Calculated properties

compound; symmetry; case; method; remark; result
SnZrGe₂O₇; C2, no. 5; neutral Sn self-interstitial, 33-atom supercell, referenced to the pure elements; AM05; doubtful: it includes the strain energy of another functional's geometry; defect formation enthalpy ΔHf 3.11 eV
Y3CoTe; P21/m; (010) surface, 3.9 Å film; PBEsol+DMFT; -; "largest long-lived d-shell local moment in the paramagnetic state 0.102 μB; maximum short-time (τ = 0) d-shell moment 1.408 μB; quasiparticle mass renormalization 1.042"
InAl₃P₂As₂ (112̄0) surface; R3m, no. 160; film thickness 8.0 Å; DFT-HSE06; -; "⟨dNN⟩ 2.385 Å; z_max − z_min of the slab's atomic positions 6.755 Å; minimum atomic pair distance r_min 2.314 Å"
Cs2PdS2; Immm; -; DFT-r2SCAN; doubtful; electron band mass 1.45 mₑ
Ti5Sn3; P63/mcm; K substituting for Ti (15-fold site), 1 in 20; DFT-PBEsol; -; DOS within ~0.4 eV of EF 0.912 states/eV per atom
AlSnO₃ (101̄1) surface; P3̄1m, no. 162; film thickness 10.8 Å; DFT (LDA); -; VBM depth below vacuum 6.89 eV
NiCo3B2; Fmm2; -; PBEsol+DMFT; -; "largest long-lived d-shell local moment in the paramagnetic state 0.464 μB; maximum short-time (τ = 0) d-shell moment 1.491 μB; quasiparticle mass renormalization 1.741"
Ba₂OsInO₆; Fm3̄m, no. 225; neutral vacancy on the O sublattice, 40-atom supercell, referenced to the pure elements; GAM; "not the ground state; doubtful: it includes the strain energy of another functional's geometry"; defect formation enthalpy ΔHf 3.66 eV